Task: estimate the PBE+U result for Ni3Mn2O7 (space group Cmc21).
Answer: lattice constant a 17.27 angstrom, unit cell dimension b 5.549 angstrom and lattice parameter c 5.490 angstrom

Q: What does GFN1-xTB (tight binding) give for AlB₅P₆ (space group Amm2)?
A: The atomic volume is 18.2 A^3/atom.

Task: estimate the PBEsol result for a 2D slab of BiSbSeTe₂ (uniaxial strain of -1.5% parallel to the shortest primitive vector).
Answer: electron effective mass 0.09 m_0

Task: estimate the MS2 result for MnFe₄B₂P (space group I4/mcm).
Answer: DOS near E_F (about ±0.4 eV) 0.529 states/eV per atom, spin polarization around the Fermi energy -12.25 % and maximum local spin moment 2.407 μ_B

Q: What does PBE give for ZrCoBi (space group F-43m) (remark: without LO-TO splitting)?
A: The highest phonon wavenumber at q = 0 (without LO–TO splitting) is 211 1/cm.

Q: What does PBE give for LiBe₂Ge₂ (space group P4/nmm) (remark: doubtful)?
A: The DOS near E_F (about ±0.2 eV) is 0.228 states/eV per atom.

Q: What does PBEsol give for YScInN₃ (space group P3m1) ((10-10) biaxial strain, ε_∥ = +1.6%, ε_⊥ = 0)?
A: The energy relative to the unstrained structure is 8.304 meV/atom and the average of the two in-plane principal stresses (tension taken as positive) is 6.576 GPa.

Q: What does MACE-MPA-0 (machine-learned potential) give for W₂MoVS₈ (space group Pmm2) (remark: doubtful: it includes the strain energy of another functional's geometry)?
A: The ΔE_f is -0.80 eV/atom.

Q: What does r2SCAN give for a 2D slab of CoBrCl (remark: without LO-TO splitting)?
A: The highest phonon wavenumber at q = 0 (without LO–TO splitting) is 248 1/cm.

Task: estimate the PBE result for tetragonal barium titanate (space group P4mm) (at 7.5 GPa).
Answer: theoretical lowest direct bandgap 2.158 eV
Experiment gives BaTiO3 (P4mm) at ambient pressure a smallest direct gap of 3.05 eV (298 K, optical absorption).

Task: estimate the WC result for TaW (space group Cmmm).
Answer: DOS near E_F (about ±0.2 eV) 0.710 states/eV per atom and Fermi-surface average of v_F 6.665 10⁵ m/s

Task: estimate the PET-OMat-S (machine-learned potential) result for ScYAl₄N₆ (space group Cm).
Answer: softest optical mode frequency at q = 0 (negative if unstable) 174.6 1/cm

Q: What does PBEsol give for L12 MnNi3 (space group Pm-3m)?
A: The DOS near E_F (about ±0.2 eV) is 1.122 states/eV per atom, the spin polarization around the Fermi energy is 10.21 %, the maximum local spin moment is 3.059 μ_B, the isotropically averaged Drude plasma energy is 5.254 eV and the direction-averaged resistivity scaling figure of merit (ρ_0λ) is 7.243 10⁻¹⁶ Ω m².
Experiment gives MnNi3 (Pm-3m) an ordered moment of 3.2 μB (for Mn, ordered alloy).

Q: What does PBE give for Ni₃Au₃Sn₂ (space group Pm) (+1% isotropic strain within the (001) plane)?
A: The energy relative to the unstrained structure is 0.658 meV/atom and the average of the two in-plane principal stresses (tension taken as positive) is 0.840 GPa.

Task: estimate the SevenNet-l3i5 (machine-learned potential) result for W₃GaC (space group Pm-3m).
Answer: atomic volume 14.4 A^3/atom

Task: estimate the r2SCAN result for ordered Cd₀.₅Zn₀.₅O (space group R3m).
Answer: atomic volume 13.9 A^3/atom

Q: What does PBEsol give for ZrSi₂NbN₄ (space group Cmmm)?
A: The DOS near E_F (about ±0.2 eV) is 0.392 states/eV per atom.

Q: What does PBE give for Cd₃SSe₂ (space group P-3m1) (at 3 GPa)?
A: The theoretical VBM–CBM gap is 0.00 eV.

Task: estimate the PBE result for MgCrZn₄ (space group P6₃mc).
Answer: atomic volume 15.6 A^3/atom

Task: estimate the HSEsol result for HfGeO₄ (hafnium germanate) (space group P-42₁m).
Answer: theoretical lowest direct bandgap 4.275 eV

Q: What does PBEsol give for ZrGe₃Si₂N₈ (space group C2) (+1.5% isotropic strain within the (001) plane)?
A: The electron effective mass is 0.33 m_0.

Task: estimate the PBEsol result for Ru₂Co₂Ni (space group R3m) (remark: doubtful).
Answer: DOS near E_F (about ±0.2 eV) 1.294 states/eV per atom and spin polarization around the Fermi energy -26.60 %

Task: estimate the optB86b-vdW result for AuCu3-type ScGa₃.
Answer: bulk modulus B 77 GPa

Task: estimate the PBEsol result for Ba₁₀N₅ClBr₄ (space group R-3m) ([11-20] axis strained uniaxially by +2.25%).
Answer: atomic volume 28.7 A^3/atom